First-principles data

When Gd3 O1 Sc1 (space group Pm$\bar{3}$m, no. 221) (biaxially strained by -2.4% in the (001) plane) is calculated with PBEsol+SOC (remark: not the ground state), the electronic density of states near the Fermi level (within about 0.2 eV) is 1.012 states/eV per atom, the maximum site-projected spin moment is 6.820 Bohr magnetons and the largest orbital moment magnitude on any atom is 0.058 Bohr magnetons.